Calculated properties

Compound & Symmetry & Functional & Intensity reflection coefficient at 450 nm [%] & Intensity reflection coefficient at 550 nm [%] & Intensity reflection coefficient at 633 nm [%] & Intensity reflection coefficient at 650 nm [%] \\
\hline
LaAg2 & Imma, orthorhombic & r2SCAN meta-GGA & 47 & 57 & 65 & 67 \\
Sc2CoCu & Fm-3m & r2SCAN meta-GGA & 40 & 53 & 53 & 53 \\
TiTa2Se6 & C2/m, monoclinic & r2SCAN+rVV10 & 20 & 31 & 44 & 46 \\
VCrRuGa & F-43m & r2SCAN meta-GGA & 53 & 51 & 51 & 50 \\
Ca3InAs2N & Immm, orthorhombic & r2SCAN meta-GGA & 41 & 32 & 30 & 30 \\
LaRhAuAl2 & P4/nmm & r2SCAN meta-GGA & 52 & 53 & 53 & 54 \\
TiCuBi & Pmma & r2SCAN+rVV10 & 52 & 50 & 52 & 53 \\
Y2Mg3Pd4 & P-3m1 & r2SCAN meta-GGA & 37 & 52 & 58 & 61 \\
Pd2PtGa & Fmmm & r2SCAN meta-GGA & 58 & 62 & 60 & 59 \\
Cs2NaCaF6 & Fm-3m, cubic & r2SCAN meta-GGA & 3 & 2 & 2 & 2 \\
LaMg2In2 & I4/mmm, tetragonal & r2SCAN meta-GGA & 54 & 57 & 57 & 57 \\
Y2Zn3Si & Pmm2, orthorhombic & r2SCAN meta-GGA & 31 & 42 & 53 & 54 \\
ScMg2In & Cmcm, orthorhombic & r2SCAN meta-GGA & 52 & 58 & 61 & 62 \\
YRhAl & Pnma, orthorhombic & r2SCAN meta-GGA & 52 & 51 & 53 & 54 \\
In3Te4 & C2/m, monoclinic & r2SCAN+rVV10 & 41 & 39 & 41 & 41 \\
Ta4GaAlB2 & P-6m2, hexagonal & r2SCAN meta-GGA & 42 & 45 & 47 & 47 \\